Calculations on the bcc Mo(110) / 4 atomic planes of W2N (fcc metal with ordered N in half of its octahedral holes)(001) / bcc Mo(110) junction (listed from the bottom up, matched at 8:3:8 surface cells, strained by up to 2.6%, each crystal's close-packed rows turned from the last one's by 8° then 8°) with RPBE (remark: the same calculation in r2SCAN missed its lab check; an idealized interface; a layer is distorted or partly rebuilt; a lower structure may exist) yield a work of adhesion per unit area between the lower molybdenum crystal and W2N of 4.04 J m⁻².